{"formula": "orthorhombic FeGdO3", "xc": "HSE06+D3", "remark": "of the electrons alone, at long wavelengths", "optical index n": 2.26, "double refraction": 0.0397}
{"formula": "delafossite AlCuO2", "sg": "R-3m", "xc": "LDA", "remark": "of the electrons alone, at long wavelengths", "optical index n": 2.39, "double refraction": 0.372}
{"formula": "scheelite-type KIO4", "xc": "revPBE+D3", "remark": "of the electrons alone, at long wavelengths", "optical index n": 1.64, "double refraction": 0.0356, "lab value": "refractive index 1.6205 (tetragonal, at 589 nm)"}
{"formula": "Ca3Al2Si3O12", "sg": "Ia-3d", "xc": "PBE", "remark": "of the electrons alone, at long wavelengths", "optical index n": 1.80, "double refraction": 0.000, "lab value": "refractive index 1.73 (grossularite garnet, single crystal, gemstone)"}